First-principles data

TASK run on an O vacancy near the interface of Al2O3 on GaN(0001), 0.8 Å into the amorphous Al2O3 from interface 1, the Ga face, (0001), of GaN against Al2O3 (remark: one site in one model; a metastable level in HSE06; the same calculation in HSE06 missed its lab check) finished: Et − Ev (+1/0), GaN = 1.38 eV
HISS run on near-interface interstitial H atom in the pseudomorphic Al0.25Ga0.75N-on-GaN(0001) stack, 2.5 Å into the Al0.25Ga0.75N from interface 1, the Ga face, (0001), of GaN against Al0.25Ga0.75N, bonded to 1 N at charge +1, bonded to 3 Ga at charge -1 (remark: one site in one model; a metastable level in HSE06; the same calculation in HSE06 missed its lab check) finished: Et − Ev (0/-1), GaN = 2.33 eV
HSE06 run on N dangling bond bonded to three Ga, close to the interface of SiO2 on polar GaN faces, 1.1 Å into the GaN from interface 2, the N face, (000-1), of GaN against SiO2 (remark: one site in one model; this method failed its lab check on Si and SiC) finished: Et − Ev (0/-1), GaN = 1.61 eV